Calculated properties

NpBa₂LiO₆ (space group C2/m) by HSE06 -> calculated Eg (direct) 2.96 eV, calculated band gap with SOC 2.61 eV, calculated lowest direct bandgap including spin-orbit interaction 2.61 eV
Zn₂Ba₂O₂TeSe (space group P3m1) by HSE06 -> calculated Eg (direct) 1.94 eV, calculated band gap with SOC 1.65 eV, calculated lowest direct bandgap including spin-orbit interaction 1.65 eV
ZnCo4O8 (space group C2/m) by HSE06 -> calculated Eg (direct) 2.40 eV
CrK₂RbH₆ (space group Fm3̄m) by HSE06 -> calculated Eg (direct) 4.77 eV
H (space group Pa3̄) by HSE06 -> calculated Eg (direct) 11.49 eV, calculated band gap with SOC 10.97 eV; vs experimental value: H2 (solid, P63/mmc): optical gap 11.1 eV (solid hydrogen, absorption edge, approximate)
AlNbP₂O₁₂S (space group Cc) by HSE06 -> calculated Eg (direct) 4.36 eV, calculated band gap with SOC 4.35 eV
antifluorite Li₂S by HSE06 -> calculated Eg (direct) 5.34 eV, calculated band gap with SOC 4.32 eV
SnBaF₆ (space group Cmme) by r²SCAN -> calculated Eg (direct) 5.59 eV, calculated band gap with SOC 5.53 eV